First-principles data

## tetragonal TaAl$_3$ (tantalum trialuminide) [I4/mmm, #139], cleavage along the (110) plane, D022 structure, cut between atomic planes 1.36 Å apart, with Al outermost on one side and Ta and Al on the other
r2SCAN results
broken-bond density: 52.1 per nm²
P-wave modulus perpendicular to the plane: 336 GPa

## rhombohedral LiNbO$_3$ (LN) [R3c, #161], cleavage along the (11$\bar{2}$0) plane, LiNbO3-type structure, a corrugated cut whose sides interlock by 0.73 Å, with O outermost on both sides
r2SCAN results
remark: this cut was chosen for its relaxed work, and a flat one may break fewer bonds
broken-bond density: 29.1 per nm²

## cubic Ag (elemental silver) [Fm$\bar{3}$m, #225], cleavage along the (100) plane, interlayer spacing 2.05 Å at the cleavage plane
r2SCAN results
broken-bond density: 47.5 per nm²
P-wave modulus perpendicular to the plane: 122 GPa

## cubic RhAl (rhodium aluminide) [Pm$\bar{3}$m, #221], cleavage along the (100) plane, cleavage between adjacent Al and Rh planes spaced 1.49 Å apart
r2SCAN results
broken-bond density: 67.7 per nm²
P-wave modulus perpendicular to the plane: 367 GPa

## TaN [P-6m2], cleavage on the (0001) plane, WC-type structure, cut between atomic planes 1.44 Å apart, with Ta outermost on one side and N on the other
r2SCAN results
broken-bond density: 40.2 per nm²
P-wave modulus perpendicular to the plane: 864 GPa

## cubic CoSi$_2$ (cobalt disilicide) [Fm$\bar{3}$m, #225], cleavage along the (100) plane, CaF2-type, cut across a 1.33 Å interplanar gap to give one Co- and one Si-terminated surface
r2SCAN results
broken-bond density: 42.5 per nm²
P-wave modulus perpendicular to the plane: 267 GPa

## cubic NaCl (table salt) [Fm$\bar{3}$m, #225], cleavage along the (210) plane, interlayer spacing 1.25 Å at the cut, mixed Na/Cl termination on both faces
r2SCAN results
broken-bond density: 17.1 per nm²
P-wave modulus perpendicular to the plane: 54 GPa